Simulation summary

| Compound | Symmetry | Case | Functional | ΔHf [eV per atom] | experimental value |
|---|---|---|---|---|---|
| rhombohedral Pt₂RbTe₃ | R-3m, no. 166 | - | DFT (PBE) | -0.60 | - |
| rhombohedral LaCs₃F₆ | R-3, no. 148 | - | r2SCAN meta-GGA | -3.51 | - |
| monoclinic V₈O₉ | Cm, no. 8 | - | r2SCAN+U | -2.21 | - |
| Heusler InAg₂Gd | - | - | r2SCAN meta-GGA | -0.38 | - |
| Sr10Cu2S7 | P-3m1 | no spin | r2SCAN meta-GGA | -1.81 | - |
| orthorhombic FeCuSrS₃ | Cmcm, no. 63 | - | r2SCAN meta-GGA | -1.05 | - |
| monoclinic Fe₂Sr₂O₅ | C2/c, no. 15 | - | r2SCAN+rVV10 | -2.42 | Fe2Sr2O5 (Ima2): formation enthalpy -509.6 kcal/mol (298 K) |
| rhombohedral MnNiI₂ | R3m, no. 160 | - | r2SCAN meta-GGA | -0.32 | - |
| monoclinic MnAg₂O₃ | C2/m, no. 12 | - | DFT (PBE) | -0.84 | - |
| tetragonal ReW₂Ta₅ | I4/mmm, no. 139 | spin-unpolarized | r2SCAN meta-GGA | -0.17 | - |
| triclinic Re₂Na₇N₇ | P-1, no. 2 | spin-unpolarized | r2SCAN meta-GGA | -0.35 | - |
| tetragonal potassium tetrafluoropalladate(II) | P4/mmm, no. 123 | - | r2SCAN+rVV10 | -2.40 | - |
| V4SeS7 | P63mc | - | r2SCAN+rVV10 | -1.02 | - |
| CaGaSi | P-6m2 | - | r2SCAN meta-GGA | -0.53 | - |
| tetragonal AgLuSe₂ | I4₁/amd, no. 141 | - | r2SCAN+rVV10 | -1.32 | - |
| rhombohedral Sc₃LuO₆ | R3, no. 146 | - | r2SCAN meta-GGA | -3.81 | - |
| Nd3CNCl2 | R3m | - | r2SCAN+rVV10 | -1.66 | - |
| cubic antiperovskite potassium auride oxide | - | - | r2SCAN meta-GGA | -0.82 | - |
| Na7LiCaAs | P4/nmm | no spin | DFT (PBE) | -0.28 | - |
| monoclinic GaBa₂GeN | P2₁/m, no. 11 | - | DFT (PBE) | -0.61 | - |
| RbLuInF7 | Cc | - | r2SCAN meta-GGA | -3.48 | - |
| orthorhombic MgLi₇N₃ | Amm2, no. 38 | - | r2SCAN meta-GGA | -0.51 | - |
| filled skutterudite LaOs4P12 | Im-3 | - | r2SCAN meta-GGA | -0.71 | - |
| Mg(BF4)Br | P42/ncm | - | r2SCAN meta-GGA | -2.94 | - |
| trigonal Zr₂InTlTe₄ | P-3m1, no. 164 | - | r2SCAN meta-GGA | -0.78 | - |
| L12 Pt₃Mn | - | - | r2SCAN meta-GGA | -0.52 | - |
| Au4In3Sn3 | P3m1 | - | r2SCAN meta-GGA | -0.20 | - |
| tetragonal AgSi₂BP₄ | I-42m, no. 121 | - | HSEsol | -0.18 | - |
| orthorhombic VFeTl₂F₆ | Immm, no. 71 | - | r2SCAN+U | -2.46 | - |
| monoclinic Fe₄Bi₃LaO₁₂ | Pm, no. 6 | - | r2SCAN meta-GGA | -1.78 | - |
| monoclinic AlAgCl₅ | C2/m, no. 12 | - | r2SCAN+rVV10 | -1.26 | - |
| rhombohedral Fe₃MoS₆O₂₄ | R3, no. 146 | - | r2SCAN meta-GGA | -1.51 | - |